Calculated properties

With r²SCAN+rVV10, we obtain for monoclinic Ba3In2P4 [C2/c, no. 15] a vibrational free energy (50 K) of 28 meV/atom, a vibrational free energy (100 K) of 22 meV/atom, a vibrational free energy (200 K) of -1 meV/atom, a vibrational free energy (298 K) of -35 meV/atom, a vibrational free energy (600 K) of -183 meV/atom and a vibrational free energy (1000 K) of -438 meV/atom.

Calculations on MgBeSe2 [I-42d] with r2SCAN yield a vibrational free energy (50 K) of 46 meV/atom, a vibrational free energy (100 K) of 43 meV/atom, a vibrational free energy (200 K) of 29 meV/atom, a vibrational free energy (298 K) of 5 meV/atom, a vibrational free energy (600 K) of -107 meV/atom and a vibrational free energy (1000 K) of -314 meV/atom.